Computed values

formula  symmetry  case  functional  remark  result
ordered In0.2Al0.8N  R-3m, No. 166  -1.5% (0001) biaxial strain  AM05  -  cell volume per atom 9.0 Å³ per atom
ordered Mg0.25Zn0.75O  P3m1, No. 156  -2.4% (0001) biaxial strain  GGA-PBEsol  doubtful: the differences between the cells may be largely numerical noise or rounding  hole effective mass (harmonic mean over directions) 0.715 m₀
HfTiTaN3  P3m1, No. 156  -  optB86b-vdW  -  calculated energy gap 0.00 eV
Co2CuAg  P3m1, No. 156  -  EAM (force field)  -  Voigt–Reuss–Hill shear modulus 40.42 GPa; E_VRH 110.4 GPa; second-order elastic constant C11 193.0 GPa; second-order elastic constant C12 119.6 GPa; second-order elastic constant C13 93.45 GPa; second-order elastic constant C33 233.1 GPa